DFT results

crystal, system, theory, remark, log10 of the rate constant of the reaction from the adsorbed state in s⁻¹ (250 °C)
amorphous SiO₂ surface with an OH density of 4.1 nm⁻², "reaction O-H* + Ru(cymene)(chd) → O-Ru(chd)(cymene·H)* (Ru(cymene)(chd) = (1,3-cyclohexadiene)(p-cymene)ruthenium) at a full inhibitor layer of bis(dimethylamino)dimethylsilane (bound by SiMe2(NMe2)2 + H* → SiC4H12N* + C2H7N; 2.1 per nm²), 1.45 nm² surface unit cell, gas-phase pressure of 10 Pa", transition-state theory on rev-vdW-DF2//r²SCAN+rVV10, "not checked against measurements; from a constrained structure, not a true saddle; one patch of a glass that a learned potential made; the slab has a lower form; with estimated vibrations", -7.6
amorphous Si₃N₄ surface with 4.3 NH₂ nm⁻² and 4.3 NH nm⁻², "reaction [C2H3O2]* + Hf(MeCp)2Me(OMe) → Me* + [C2H3O2]Hf(MeCp)2(OMe) (Hf(MeCp)2Me(OMe) = methoxo(methyl)bis(methylcyclopentadienyl)hafnium) at a full inhibitor layer of acetic acid (bound by AcOH + NH2* → C2H3O2* + NH3; 4.3 per nm²), less one molecule per cell,, 1.16 nm² surface unit cell, gas-phase pressure of 10 Pa", transition-state theory on ωB97M-V//r²SCAN+rVV10, not checked against measurements; an unconfirmed saddle; its edge-sharing tetrahedra may be unusually reactive; one patch of a glass that a learned potential made; the slab has a lower form; with estimated vibrations, -12.4
clean W(110), "reaction Mo(NtBu)2(NMe2)2 → Mo(NtBu)(NMe2)2* + NtBu* (Mo(NtBu)2(NMe2)2 = bis(tert-butylimido)bis(dimethylamido)molybdenum) at a full inhibitor layer of acetic acid (bound by AcOH → C2H3O2* + ½ H2; 7.4 per nm²), less one molecule per cell,, 1.48 nm² surface unit cell, gas-phase pressure of 10 Pa", transition-state theory on rev-vdW-DF2//r²SCAN+rVV10, "not checked against measurements; a surface atom is drawn up, over an unknown barrier; from a constrained structure, not a true saddle; the inhibitors move aside, over an unknown barrier; with estimated vibrations", -73.2
Si(100)-(2×1) surface with one NH₂ and one H per dimer and all NH₂ groups aligned on one side of the row, "reaction Si-H* + aniline → Si-NHPh* + H2, 1.18 nm² surface unit cell, gas-phase pressure of 10 Pa", transition-state theory on HSE06-D3(BJ)//r²SCAN+rVV10, r2SCAN+rVV10 missed its lab check on sticking probabilities; with estimated vibrations, -6.6